GaAlSb2 (P-4m2), Ir(Ga), chemically ordered alloy, elemental reservoirs (Δμi = 0 for all species) by HSE06 hybrid DFT (remark: a lower state may be missing; a hybrid suits this metal reservoir poorly; not checked against measurements) => energy of defect formation with the Fermi level at the gap centre 2.12 eV, stable charge state q at midgap EF 0.00 e, defect formation energy at the valence band maximum (q = +1) 1.82 eV, defect formation energy at the valence band maximum (q = 0) 2.12 eV
hafnium zirconate (Cmmm), P(O), Wyckoff site 4g with 1 Hf and 2 Zr neighbors at an average distance of 2.10 Å, under the growth conditions most favorable to the defect, Δμ_P = 0 eV and Δμ_O = -3.99 eV relative to the elemental phases by r2SCAN with HSE06 band edges (remark: the host itself is unstable; the chemical potentials are unsure; an unsure finite-size correction; not checked against measurements) => energy of defect formation with the Fermi level at the gap centre 1.74 eV
galena (lead monosulfide), Sn(S), Δμi = 0 for all elements, relative to the elemental phases by r2SCAN+rVV10 with HSE06 band edges (remark: a lower state may be missing; not checked against measurements) => energy of defect formation with the Fermi level at the gap centre 3.27 eV, stable charge state q at midgap EF -2 e
InAl3P4 (P-43m), Bi(P), chemically ordered alloy, elemental reservoirs (Δμi = 0 for all species) by rev-vdW-DF2 with HSE06 band edges (remark: not checked against measurements) => energy of defect formation with the Fermi level at the gap centre 1.97 eV, stable charge state q at midgap EF 0.00 e
GaAl3P4 (P-43m), Se on P's site, an ordered alloy, with the pure elements as reservoirs by rev-vdW-DF2 with HSE06 band edges (remark: not checked against measurements) => energy of defect formation with the Fermi level at the gap centre -0.19 eV, stable charge state q at midgap EF 1 e
Al8SbAs7 (F-43m), H(As), ordered-alloy host, defect on the 24g position with 4 Al neighbours (mean distance 2.47 Å), pure elements as chemical-potential references, Δμ = 0 by r2SCAN with HSE06 band edges (remark: not checked against measurements) => energy of defect formation with the Fermi level at the gap centre 3.36 eV, stable charge state q at midgap EF 0.00 e